First-principles data

The removal of one surface atom as GeH2(g) on Si₀.₅Ge₀.₅(100)-(2×1), with one H on each dimer atom, after adsorbing 3.3 HCl per nm² (1.23 nm² supercell) was studied in rev-vdW-DF2//r²SCAN+rVV10 (remark: not checked against measurements; a rebuilt layer, which a real surface needn't reach; an upper bound; one random arrangement of the alloy), where its removal energy at the easiest site found, with any ligands taken from the surface equals 2.47 eV.
The removal of one surface atom as SiH2(g) on H-covered Si(100) at 8.5 H atoms/nm², starting from the clean p(2×2) buckled-dimer surface (1.18 nm² supercell) was studied in r²SCAN+rVV10 (remark: not checked against measurements; a rebuilt layer, which a real surface needn't reach; an upper bound), where its removal energy at the easiest site found, with any ligands taken from the surface equals 4.85 eV.
Within rev-vdW-DF2//r²SCAN+rVV10, the removal of one surface atom as SiF4(g) on initially bare β-Si3N4(10-10), after replacing 3.0 N per nm² by 3 F each (1.32 nm² cell) (remark: not checked against measurements; a rebuilt layer, which a real surface needn't reach; an upper bound) is found to have a removal energy at the easiest site found, with any ligands taken from the surface of 5.86 eV.
Within rev-vdW-DF2//r²SCAN+rVV10, the removal of one surface atom as AlBr(g) on Al(110) + 6.7 Br/nm² (adsorbed on the bare surface) (0.90 nm² supercell) (remark: not checked against measurements; an upper bound) is found to have a removal energy at the easiest site found, with any ligands taken from the surface of 2.08 eV.
The removal of one surface atom as H2O(g) on HF/hydroxylated m-HfO₂(001), θ(HF) = 7.6 nm⁻², bridging OH before adsorption 7.6 nm⁻² (1.05 nm² supercell) was studied in HSE06//r²SCAN+rVV10 (remark: not checked against measurements; a rebuilt layer, which a real surface needn't reach; an upper bound), where its removal energy at the easiest site found, with any ligands taken from the surface equals 0.62 eV.
The removal of one surface atom as InBr3(g) on initially clean bixbyite In₂O₃(111) with 6.8 O atoms per nm² each replaced by 2 Br (1.78 nm² supercell) was studied in HSE06//r²SCAN+rVV10 (remark: not checked against measurements; a rebuilt layer, which a real surface needn't reach; an upper bound), where its removal energy at the easiest site found, with any ligands taken from the surface equals 0.31 eV.
The removal of one surface atom as CuI2(g) on initially bare Cu(110), after adsorbing 2.8 I per nm² (0.72 nm² cell) was studied in rev-vdW-DF2//r²SCAN+rVV10 (remark: not checked against measurements; an upper bound), where its removal energy at the easiest site found, with any ligands taken from the surface equals 4.75 eV.
The removal of one surface atom as H2O(g) on OH-terminated α-cristobalite SiO₂(101) (4.9 single Si-OH per nm²) after uptake of 1.2 HF per nm² (1.63 nm² supercell) was studied in RPBE//r²SCAN+rVV10 (remark: not checked against measurements; an upper bound), where its removal energy at the easiest site found, with any ligands taken from the surface equals 0.38 eV.
Within r²SCAN+rVV10, the removal of one surface atom as GaCl3(g) on initially clean amorphous InGaZnO₄ with 7.7 O atoms per nm² each replaced by 2 Cl (1.16 nm² supercell) (remark: not checked against measurements; a rebuilt layer, which a real surface needn't reach; an upper bound; one patch of a glass that a learned potential made) is found to have a removal energy at the easiest site found, with any ligands taken from the surface of 1.54 eV.
Within r²SCAN+rVV10, the removal of one surface atom as TiCl(g) on TiN(100) surface carrying 8.4 adsorbed chlorine atoms per nm², with no adsorbates beforehand (0.71 nm² supercell) (remark: not checked against measurements; an upper bound) is found to have a removal energy at the easiest site found, with any ligands taken from the surface of 7.09 eV.
The removal of one surface atom as H2O(g) on hydroxylated α-Al₂O₃(0001) with 15.3 bridging OH/nm², after adsorption of 0.7 HF/nm² (1.37 nm² supercell) was studied in rev-vdW-DF2//r²SCAN+rVV10 (remark: not checked against measurements; a rebuilt layer, which a real surface needn't reach; an upper bound), where its removal energy at the easiest site found, with any ligands taken from the surface equals 0.59 eV.
The removal of one surface atom as AlCl3(g) on AlN(10-10), with one OH on each top Al and one H on each top N, after adsorbing 4.3 HCl per nm² (0.93 nm² supercell) was studied in RPBE//r²SCAN+rVV10 (remark: not checked against measurements; a rebuilt layer, which a real surface needn't reach; an upper bound; the starting surface has a lower form), where its removal energy at the easiest site found, with any ligands taken from the surface equals 3.12 eV.
The removal of one surface atom as MoCl(g) on Mo(110) + 10.7 Cl/nm² (adsorbed on the bare surface) (0.84 nm² supercell) was studied in r²SCAN+rVV10 (remark: not checked against measurements; an upper bound), where its removal energy at the easiest site found, with any ligands taken from the surface equals 6.05 eV.
The removal of one surface atom as TiCl(g) on rearranged form of bare C54-TiSi2(001), after adsorbing 5.1 Cl per nm² (1.57 nm² supercell) was studied in r²SCAN+rVV10 (remark: not checked against measurements; a rebuilt layer, which a real surface needn't reach; an upper bound), where its removal energy at the easiest site found, with any ligands taken from the surface equals 5.87 eV.
Within r²SCAN+rVV10, the removal of one surface atom as GeF(g) on initially bare Ge(100), with buckled dimers (p(2×2)), after adsorbing 3.1 HF per nm² (1.28 nm² cell) (remark: not checked against measurements; an upper bound) is found to have a removal energy at the easiest site found, with any ligands taken from the surface of 4.97 eV.
Within RPBE//r²SCAN+rVV10, the removal of one surface atom as RuCl4(g) on Ru(0001) + 7.9 Cl/nm² (adsorbed on the bare surface) (0.76 nm² supercell) (remark: not checked against measurements; an upper bound) is found to have a removal energy at the easiest site found, with any ligands taken from the surface of 5.39 eV.